Q: What does DFT-PBEsol give for the F interstitial in wurtzite gallium mononitride (charge -1)?
A: The distance from F to Ga (the 3 nearest Ga) is 1.99 Å, the stretching force constant between F and Ga (the 3 nearest Ga) is 4.5 eV/Å², the distance from F to N (the 3 nearest N) is 2.29 Å, the stretching force constant between F and N (the 3 nearest N) is 6.8 eV/Å², the distance from F to N (the 4th to 6th nearest N) is 2.43 Å and the stretching force constant between F and N (the 4th to 6th nearest N) is 4.9 eV/Å².